Computed values

Crystal; Symmetry; System; Method; Remark; Result
cubic GaAs; -; interstitial nitrogen (N_i), charge 0, spin 1/2, about C2v symmetry, nucleus: Ga with 4 As at 2.46 to 2.49 Å, 6.28 Å from the atom with the most spin, mean of 2 alike; HSE06; the isotropic part lacks core polarization; "Fermi contact term for ⁶⁹Ga 26.7 MHz; anisotropic part (A∥ − a_iso)/2 of the ⁶⁹Ga hyperfine interaction 2.14 MHz"
gas-phase reaction Sn(NMe2)4 → Sn(NMe2)3 + NMe2; -; -; PBE0-D3(BJ); -; "Sn-N bond length to the leaving ligand in the reactant 2.023 angstrom; overall Wiberg-Mayer bond order between the leaving ligand and the rest of the complex 0.78; relaxed force constant of the dissociating bond 256 N/m; Bader charge of the leaving ligand in the reactant -0.54 e; unrelaxed electronic dissociation energy 260 kJ mol⁻¹"
bare bixbyite Y2O3(111); -; "surface O atom (bonded to 3 Y; 0.3 Å below the surface's top heavy atom; one of 12 alike)"; r2SCAN+rVV10; -; "d_min(O–Y) 2.18 angstrom; O-Y bond length (max) 2.23 angstrom"
Pb2ZrTiO6; R3m; arsenic-on-zirconium substitution (As_Zr); DD-RSH-CAM; -; "minimum As–O interatomic distance in charge state +1 1.77 angstrom; As off-site displacement, q = +1 0.28 angstrom; minimum As–O interatomic distance in charge state -1 1.77 angstrom; As off-site displacement, q = -1 0.36 angstrom"
SiHCl3* → SiCl3* + H* on O-precovered, Si-terminated tetragonal MoSi2(112) (12.1 O/nm²); -; surface cell area 1.24 nm²; RPBE//rev-vdW-DF2; "not checked against measurements; the surface itself rearranges; the layer rearranges into a lower form than its reference; the layer has a lower arrangement that the search missed; may include a further rebuilding of the surface"; energy change of the surface reaction, each species adsorbed on its own -0.19 eV
Ti at the coincidence interface of Ru(0001) with TiN(001); -; most stable site, one solute atom per 1.01 nm², matched at 16:11 surface cells, rotated by 4.3°, TiN strained by 3.1% and -0.2%; r²SCAN; an idealized interface, with no sites tried inside the TiN; "shortest Ti–N interatomic distance involving the solute 2.12 angstrom; shortest Ti–Ru interatomic distance involving the solute 2.63 angstrom; shortest Ti-Ti distance from the solute 2.89 angstrom; Bader charge on the Ti solute atom 1.49 e; on-site moment of the Ti solute by Hirshfeld population analysis 0.00 μ_B; Voronoi polyhedral volume of the Ti solute atom 14.1 Å³"
aqueous cleavage of the Si-O bond of Si(OH)3-OAs(OH)2 (a cluster model of arsenic-doped oxide) by water; -; 3 additional explicit water molecules, pure water, associative mechanism; ωB97M-V/SMD//B3LYP-D4; this method missed its lab check; electronic energy ΔE of the product complex referenced to the free reactants -43.4 kJ mol⁻¹
monoclinic (P21/c) HfO2 with Lu on 12.5% of the cation sites and Ta on 12.5% of the cation sites; -; stress-free, one quasi-random Hf24Lu4Ta4O64 cell; r2SCAN+rVV10; -; "effective coordination number of Lu 6.7; average bond length of Lu 2.210 angstrom; effective coordination number of Hf 6.7; average bond length of Hf 2.126 angstrom; effective coordination number of Ta 6.5; average bond length of Ta 2.042 angstrom"
amorphous multicomponent oxide with In, Ga and Zn cations in a mole ratio of 1:4:1; -; "Zn atom (neighbours O at 1.90, 1.99, 2.01 and 2.13 Å; H at 1.74 Å; nearest metal Zn at 2.96 Å; 1.74 Å from the defect) at interstitial H (charge 0; as H on metal; nearest metals Zn at 1.7 Å, Zn at 1.8 Å, Ga at 2.9 Å, Ga at 3.0 Å and In at 3.1 Å)"; HSE06 on r2SCAN geometries; "a learned potential made the glass; the structure isn't a minimum in HSE06; this form is never the stable one in HSE06"; "s-like net spin within the atom's PAW radius -0.011 electrons; atomic p spin population (PAW sphere) 0.009 electrons; l = 2 spin population in the atom's PAW augmentation sphere 0.067 electrons"
(2,4-dimethylpentadienyl)(ethylcyclopentadienyl)ruthenium adsorbed on amorphous HfO2 with 6.7 OH per nm²; -; associative (non-dissociative) adsorption at 0.84 nm⁻²; RPBE-D3//r2SCAN+rVV10; "not checked against measurements; one small patch, and a learned potential made the glass"; E_slab+ads − E_slab − E_ads,free -1.39 eV
beta-Si3N4; P63/m; carbon–hydrogen complex (C_Si–H_i), charge 0, spin 1/2, about Cs symmetry, nucleus: N with 1 C at 1.47 Å and 2 Si at 1.77 to 1.80 Å, 1.47 Å from the atom with the most spin, mean of 2 alike; r2SCAN on HSE06 geometries; "this charge is never the stable one; the sign means little, as η is near 1"; ¹⁴N NQCC -3.57 MHz
initially bare Mo(100), after adsorbing 30.3 F per nm²; -; reaction F(g) → F(surface), 0.79 nm² cell; r2SCAN+rVV10; "this method missed its lab check; a rebuilt layer, which a real surface needn't reach; its electronic state is in doubt; r2SCAN+rVV10's magnetism here may be an artefact"; ΔEr averaged over coverage from 0 to this value -4.62 eV
α-quartz SiO2; -; vanadium-on-silicon substitution, charge 0, spin 1/2, about C2 symmetry, nucleus: Si with 4 O at 1.61 to 1.62 Å, 3.18 Å from the atom with the most spin, mean of 2 alike; r2SCAN on HSE06 geometries; the isotropic part lacks core polarization; "A_iso(²⁹Si) -3.13 MHz; axial spin-dipolar term b of the ²⁹Si A-tensor (A∥ = a_iso + 2b) -0.82 MHz"
MnP-type PtGe; -; r2SCAN-optimized geometry with lattice parameters b < a < c; LAK + Boltzmann transport with a constant mean free path; not checked against measurements; "transverse ordinary magnetoresistance Δρ/ρ0 (three-axis mean, B × mean free path = 100 T·nm) 1.2 %; transverse ordinary magnetoresistance Δρ/ρ0 (three-axis mean, B × mean free path = 1000 T·nm) 36 %; longitudinal orbital MR ratio [ρ(B) − ρ(0)]/ρ(0) at Bℓ = 100 T nm, three-axis mean 0.48 %; longitudinal orbital MR ratio [ρ(B) − ρ(0)]/ρ(0) at Bℓ = 1000 T nm, three-axis mean 9.3 %"
Pca2₁ ZrO2 with 3.12% Te on the cation sites; -; mechanically free, single Zr31TeO64 SQS, monodomain, long axis as 1, polarization as 3, sign of P taken from the fluorite reference; r²SCAN; not checked against measurements; "d33 -1.4 pm/V; d31 -4.0 pm/V; d32 -2.6 pm/V; d15 -3.6 pm/V; d24 8.5 pm/V; effective piezoelectric coefficient d33,f of a clamped film along c -3.41 pm/V"
bare Cu(111); -; "surface Cu atom (bonded to 9 Cu, and to Al and Cl of the adsorbate; 0.1 Å above the adsorbate-free surface's top heavy atom) beside reacted Al2Cl6 (split into Al2Cl5 (on Cu) and Cl (on Cu)), coverage 1.14 per nm²"; RPBE ΔSCF on r2SCAN+rVV10 geometries; "its lab check passed, but had no case like this; other products may be lower"; "binding energy Eb of the copper 2p3/2 level with respect to the Fermi energy after calibration to one experimental line 932.72 eV; XPS chemical shift of Cu 2p3/2 from the substrate component -0.09 eV"
parallel bilayer of SnS2 on H-MoTe2 in AbA CaB stacking; -; stacking listed bottom to top, anions in uppercase, layers strained to a common in-plane lattice constant; r2SCAN+rVV10; "not checked against measurements; rough, as the gap is nearly or fully closed"; "ΔE relative to AbA BcA stacking 24.41 meV per unit cell; interlayer distance between facing atomic planes 3.391 angstrom; electrostatic potential difference (vacuum above minus vacuum below) -4.7 mV; rigid-layer shear (C) mode frequency 12.7 cm^-1; interlayer breathing frequency ωLB in the rigid-layer model 26.6 cm^-1; net number of electrons transferred per unit area from the lower layer to the upper layer 1.19 ×10¹² cm⁻²"
amorphous In-Ga-Zn oxide (In:Ga:Zn = 2:1:1); -; O atom (of those within 4 Å) whose 1s level changes most at an O vacancy (charge 0); r2SCAN with a full core hole; "such values missed their lab check; a learned potential made the glass; some sites may ionize in a larger cell; some sites include a lasting rearrangement of the glass"; "O K-edge XAS centroid (528–548 eV, 1 eV broadening, calibrated to the measured ZnO peak, averaged over 16 sites) 538.49 eV; O K-edge NEXAFS centroid position over 528–548 eV, lowest among 16 sites, after broadening by 1 eV and aligning to the peak measured for ZnO 537.87 eV; O K-edge XANES centroid energy (max. of 16 sites, range 528–548 eV, broadening 1 eV, calibrated to the expt. ZnO peak) 539.02 eV; 1-standard-deviation spread in the center of gravity of the O K-edge absorption spectrum over 16 sites 0.30 eV; mean O K-edge absorption centroid energy of the 3 O atoms bonded to 2 In and 1 Ga (window 528–548 eV, broadening 1 eV, energy scale calibrated to the measured peak of ZnO) 538.72 eV; mean O K-edge absorption centroid energy of the 4 O atoms bonded to 2 In and 1 Zn (window 528–548 eV, broadening 1 eV, energy scale calibrated to the measured peak of ZnO) 538.38 eV"
hexagonal 2H-MoSe2 (P63/mmc) with Se sites 1.56% occupied by Br (5.0×10²⁰ dopants/cm³); -; layered bulk, neutral dopants in a periodic supercell, undoped r2SCAN+rVV10 lattice parameters, without SOC; LAK on r2SCAN+rVV10 geometries; "not checked against measurements; the mass is rough, as the band is strongly mixed"; band velocity at EF normalised to the undoped value after correction for band folding by the dopant array 0.89
freestanding (001) film of orthorhombic TiO2 (brookite, space group Pbca) with a thickness of 6 cation layers; -; orientation given for a 9.2 × 5.4 × 5.1 Å bulk cell, each surface carrying 3 adsorbed H2O per 50 Å²; r2SCAN+rVV10; "not checked against measurements; sensitive to the arrangement of H; the k-mesh can miss a band edge"; depth of the bulk conduction band minimum below the mean vacuum level of the two faces 4.19 eV
amorphous multicomponent oxide with In, Ga and Zn cations in a mole ratio of 4:1:1; -; "Zn atom (with a share of the trapped electrons; neighbours O at 1.88 and 1.94 Å; nearest metal In at 2.60 Å; 4.47 Å from the defect) at interstitial H (charge -1; as a hydroxyl; nearest metals Zn at 2.5 Å, In at 2.8 Å, In at 2.8 Å, Ga at 3.0 Å and Ga at 3.1 Å)"; r²SCAN; "such values missed their lab check; a learned potential made the glass; it may ionize in a larger cell; metals trap two of the electrons, and in HSE06 such forms are almost never as stable as charge +1"; "⁶⁷Zn quadrupole coupling constant (C_Q) 47.3 MHz; electric-field-gradient (EFG) asymmetry η 0.38"
Si–H oxidation in Si(GeH3)2(SiH3)–H (SiGe cluster model) by H2O2(aq); -; multistep oxidation in 1 M etchant with 3 extra explicit solvent waters; r2SCAN-D4/SMD//B3LYP-D4; this method missed its lab check; "Gibbs free energy of association of the separated reactants into the reactant complex at 25 °C 30.8 kJ mol⁻¹; Gibbs free energy of the intermediate (adduct) relative to the separated reactants at 25 °C 88.9 kJ mol⁻¹; Gibbs free energy change from the free reactants to the second transition state (H–O bond forms as the Si–H and O–O bonds break) at 25 °C 99.8 kJ mol⁻¹; Gibbs free energy of the product complex relative to the separated reactants at 25 °C -383.6 kJ mol⁻¹"
amorphous In-Ga-Zn oxide (In:Ga:Zn = 5:1:3); -; "O atom (bonded to 2 In and 2 Zn; 3.94 Å from the defect) at interstitial H (charge +1; as a hydroxyl; nearest metals Zn at 2.2 Å, Ga at 2.4 Å, In at 2.5 Å, In at 2.8 Å and In at 2.9 Å)"; r²SCAN; "such values missed their lab check; a learned potential made the glass"; "¹⁷O quadrupole coupling constant (C_Q) 3.09 MHz; electric-field-gradient (EFG) asymmetry η 0.55"
InGaZnO4; P2/m; nitrogen-on-oxygen substitution (N_O), no cation disorder, O site with first shell of 2 Ga + 2 Zn at mean distance 1.99 Å, net spin moment 2 μB in charge state +3 and 1 μB in charge state +2; DD-r2SCAN; "one charge is never the lowest (negative U); the spin is unsure; an unsure charge correction; such values missed their lab check"; "vertical PL energy, conduction band electron captured by the defect at q = +3 0.71 eV; E_opt (vertical), electron photoionization to the conduction band from charge +2 3.89 eV; vertical emission energy for radiative hole capture at charge state +2 0.20 eV; vertical hole photoionization energy of the defect in charge state +3 3.37 eV"